Calculated properties

* amorphous SiO2, one HCl molecule, at one cell's lowest site, centred 3.11 Å from the nearest atom of the undisturbed glass, closest contact H to O 1.85 Å: rev-vdW-DF2 on r2SCAN+rVV10 geometries (remark: not checked against measurements; a learned potential made the glass) solution energy (from the free gas, negative if bound) -0.34 eV
* tantalum carbide (TaC) in Fm-3m, No. 225, N bound to the C vacancy, C vacancy creation plus N insertion beside 6 Ta, chemical potentials set by N2 gas and pure carbon: r2SCAN (remark: not checked against measurements) solution energy (without zero-point energy) -0.79 eV, solution energy (with zero-point energy) -0.78 eV
* fluorine-doped silicate glass (SiOF) with 7 at% F (Si36F8O68 supercell), one triplet O2 molecule, most stable site in a single supercell, center 3.15 Å from the nearest unperturbed host atom, shortest guest–host distance d(O–O) = 3.05 Å: rev-vdW-DF2 on r2SCAN+rVV10 geometries (remark: not checked against measurements; the glass is a bond-switching model; the search can miss sites where the gas takes an electron or reacts) solution energy (from the free gas, negative if bound) -0.24 eV
* ruthenium aluminide (RuAl) in Pm-3m, No. 221, W on the Al site: RPBE on r2SCAN geometries (remark: not checked against measurements) solution energy (against bulk W and bulk Al) 0.31 eV
* TiAl3 in I4/mmm, La on Ti's site, rich limits set by the pure elements or spontaneous vacancies, ignoring other compounds: RPBE on r2SCAN geometries (remark: not checked against measurements) solution energy (Ti-rich, La from bulk La) 2.39 eV, solution energy (Al-rich, La from bulk La) 0.84 eV
* organosilicate glass (SiCOH) with two methyl groups to three Si (modelled as Si27C18O45H54), one Cl2 molecule, at one cell's lowest site, centred 2.41 Å from the nearest atom of the undisturbed glass, closest contact Cl to H 2.86 Å: r2SCAN+rVV10 (remark: not checked against measurements; the glass is a bond-switching model; for the intact gas, which may also react with the glass) solution energy (from the free gas, negative if bound) -0.44 eV, zero-point correction to the solution energy 0.02 eV
* single Mo interstitial in amorphous SiOₓ, x = 1.5, total charge +1, EF halfway between the band edges, sample mean over cells with the metal at each cell's lowest-energy site: r2SCAN+rVV10 on r2SCAN geometries (remark: not checked against measurements; the glass is a bond-switching model; the glass settled further in some cells) solution energy (against bulk Mo) 4.06 eV, solution energy (against a free Mo atom) -1.92 eV
* Mo interstitial in a-Ta2O5, charge state 0, averaged over the lowest-energy site in each cell: DD-PBE0 on r2SCAN geometries (remark: not checked against measurements; a learned potential made the glass) solution energy (against a free Mo atom) -2.43 eV
* hafnium nitride (HfN) in Fm-3m, No. 225, F bound to the N vacancy, N vacancy creation plus F insertion beside 6 Hf, chemical potentials set by F2 gas and pure nitrogen: RPBE on rescaled r2SCAN geometries (remark: not checked against measurements) solution energy (without zero-point energy) 0.99 eV, solution energy (with zero-point energy from r2SCAN) 0.99 eV
* tungsten (W) in Im-3m, No. 229, He bound to a monovacancy, He adjacent to 14 W, incl. vacancy formation, μ_He from He(g): RPBE on rescaled r2SCAN geometries (remark: not checked against measurements) solution energy (without zero-point energy) 4.95 eV, solution energy (with zero-point energy from r2SCAN) 5.04 eV
* Al3Ru2 in I4/mmm, No. 139, O in an interstitial position, most favorable position, O surrounded by 3 Al and 1 Ru atoms, supplied by H2O decomposition with H2 evolution: r2SCAN (remark: not checked against measurements) solution energy (without zero-point energy) 1.31 eV, solution energy (with zero-point energy) 1.10 eV
* an extra Sb atom in amorphous Si2N2O, charge 0, mean over cells' lowest sites: r2SCAN+rVV10 on r2SCAN geometries (remark: not checked against measurements; a learned potential made the glass; the guest binds to a flaw of the glass in some cells; the glass settled further in some cells) solution energy (against bulk Sb) 2.34 eV, solution energy (against a free Sb atom) -0.45 eV
* hydrogenated amorphous carbon (a-C:H, 36 at.% H, C96H54 cell), one H2 molecule, most stable site in a single supercell, center 2.67 Å from the nearest unperturbed host atom, shortest guest–host distance d(H–H) = 2.69 Å: r2SCAN+rVV10 (remark: not checked against measurements; the glass is a bond-switching model) solution energy (from the free gas, negative if bound) -0.16 eV, zero-point correction to the solution energy 0.05 eV
* Cu interstitial in a-Hf2Si2O5N2, charge state 0, averaged over the lowest-energy site in each cell: r2SCAN+rVV10 on r2SCAN geometries (remark: not checked against measurements; a learned potential made the glass; charge or spin leaves the guest in some cells) solution energy (against bulk Cu) 1.86 eV, solution energy (against a free Cu atom) -2.27 eV
* extra Co atom in organosilicate glass (SiCOH) with one methyl group to each Si, total charge +1, EF halfway between the band edges, sample mean over cells with the metal at each cell's lowest-energy site: r2SCAN (remark: not checked against measurements; the glass is a bond-switching model) solution energy (against bulk Co) 2.89 eV, solution energy (against a free Co atom) -1.74 eV
* copper (Cu) in Fm-3m, No. 225, I in an interstitial position, most stable site, I takes a site of Cu and pushes that atom out, I next to 13 Cu, host Cu displaced off the lattice sites, I taken from HI with release of H2: r2SCAN+rVV10 on rescaled r2SCAN geometries (remark: not checked against measurements; the small cell strains the interstitial, raising its energy) solution energy (without zero-point energy) 6.41 eV, solution energy (with zero-point energy from r2SCAN) 6.42 eV
* an extra Ga atom in amorphous Si3N4, charge 0, mean over cells' lowest sites: DD-PBE0 on r2SCAN geometries (remark: not checked against measurements; a learned potential made the glass; the guest binds to a flaw of the glass in some cells; charge or spin leaves the guest in some cells) solution energy (against a free Ga atom) -0.95 eV
* tungsten carbide (WC) in P-6m2, No. 187, O in an interstitial position, most favorable position, O surrounded by 3 W and 6 C atoms, with respect to O in gaseous O2: RPBE on rescaled r2SCAN geometries (remark: not checked against measurements) solution energy (without zero-point energy) 2.49 eV, solution energy (with zero-point energy from r2SCAN) 2.58 eV
* scandium trialuminide (Al3Sc) in Pm-3m, No. 221, Ti on the Al site, chemical potentials bounded by the elemental phases or spontaneous vacancy formation, competing compounds not considered: optB86b-vdW on r2SCAN geometries (remark: not checked against measurements) solution energy (Al-rich, Ti from bulk Ti) 0.71 eV, solution energy (Sc-rich, Ti from bulk Ti) 0.08 eV
* Li atom added to borophosphosilicate glass (3 B : 2 P : 14 Si), total charge +1, EF halfway between the band edges, sample mean over cells with the metal at each cell's lowest-energy site: PBEsol on r2SCAN geometries (remark: not checked against measurements; the glass is a bond-switching model) solution energy (against bulk Li) -2.35 eV, solution energy (against a free Li atom) -4.03 eV
* Sn interstitial in a-AlN, total charge +1, EF halfway between the band edges, sample mean over cells with the metal at each cell's lowest-energy site: PBEsol on r2SCAN geometries (remark: not checked against measurements; a learned potential made the glass; the glass settled further in some cells) solution energy (against bulk Sn) 2.15 eV, solution energy (against a free Sn atom) -1.42 eV
* Ru interstitial in a-ZrO2, total charge -1, EF halfway between the band edges, sample mean over cells with the metal at each cell's lowest-energy site: r2SCAN+rVV10 on r2SCAN geometries (remark: not checked against measurements; a learned potential made the glass) solution energy (against bulk Ru) 4.30 eV, solution energy (against a free Ru atom) -2.37 eV
* Si2N2O in the amorphous state, one He atom, lowest-energy interstitial site of one cell, centre 2.76 Å from the nearest pristine host atom, shortest contact with the host He···N 2.78 Å: rev-vdW-DF2 on r2SCAN+rVV10 geometries (remark: not checked against measurements; a learned potential made the glass) solution energy (from the free gas, negative if bound) 0.01 eV
* Mo interstitial in a-Ta75Si25, seeded in the largest open-volume sites and relaxed, site-averaged: PBEsol on r2SCAN geometries (remark: not checked against measurements; a learned potential made the glass) solution energy (against bulk Mo) 1.11 eV
* one excess Ni atom in methyl-terminated silicate glass (SiCOH) having 2 methyl groups per 3 Si atoms, total charge +2, EF halfway between the band edges, sample mean over cells with the metal at each cell's lowest-energy site: PBEsol on r2SCAN geometries (remark: not checked against measurements; the glass is a bond-switching model) solution energy (against bulk Ni) 5.54 eV, solution energy (against a free Ni atom) 0.08 eV
* P interstitial in a-W2N, seeded in the largest open-volume sites and relaxed, site-averaged: RPBE on r2SCAN geometries (remark: not checked against measurements; a learned potential made the glass; the glass settled further at some sites) solution energy (against bulk P) -0.60 eV
* titanium disilicide (TiSi2) in Fddd, No. 70, Cl bound to the Ti vacancy, Cl with 4 Ti and 6 Si neighbors, one Si leaving its site to form the antisite Si_Ti, incl. vacancy formation, μ_Cl from HCl consumed and H2 released, μ_Ti from pure Ti: PBEsol on rescaled r2SCAN geometries (remark: not checked against measurements) solution energy (without zero-point energy) 5.57 eV, solution energy (with zero-point energy from r2SCAN) 5.57 eV
* a-Si:H with C_H = 10 at.% (simulation cell: H12Si108), one CO molecule, lowest-energy interstitial site of one cell, centre 2.34 Å from the nearest pristine host atom, shortest contact with the host C···H 2.35 Å: PBE0-D3(BJ) on r2SCAN+rVV10 geometries (remark: not checked against measurements; a learned potential made the glass; for the intact gas, which may also react with the glass) solution energy (from the free gas, negative if bound) -0.09 eV
* amorphous SiO2 with one OH group to six Si (modelled as Si36O75H6), one NH3 molecule, at one cell's lowest site, centred 2.52 Å from the nearest atom of the undisturbed glass, closest contact N to H 1.65 Å: rev-vdW-DF2 on r2SCAN+rVV10 geometries (remark: not checked against measurements; the glass is a bond-switching model) solution energy (from the free gas, negative if bound) -0.71 eV
* iridium (Ir) in Fm-3m, No. 225, Cl bound to a monovacancy, Cl coordination: 9 Ir, incl. E_f(vacancy), Cl source: HCl, H2 released: PBEsol on rescaled r2SCAN geometries (remark: not checked against measurements) solution energy (without zero-point energy) 5.05 eV, solution energy (with zero-point energy from r2SCAN) 5.04 eV
* an extra Sn atom in organosilicate glass (SiCOH) with CH2 as a quarter of its bridges, charge 0, mean over cells' lowest sites: PBEsol on r2SCAN geometries (remark: not checked against measurements; the glass is a bond-switching model) solution energy (against bulk Sn) 2.10 eV, solution energy (against a free Sn atom) -1.47 eV
* nickel monoaluminide (NiAl) in Pm-3m, No. 221, Ge on the Al site: PBEsol on r2SCAN geometries (remark: not checked against measurements) solution energy (against bulk Ge and bulk Al) 0.87 eV